Simulation summary

| Formula | Space group | Method | Mass density [g cm⁻³] | ΔE vs. competing phases [meV atom⁻¹] | Cohesive energy E_c [eV atom⁻¹] |
|---|---|---|---|---|---|
| calcium thioaluminate | P-3m1 | r²SCAN+rVV10 | 2.38 | 116 | 4.67 |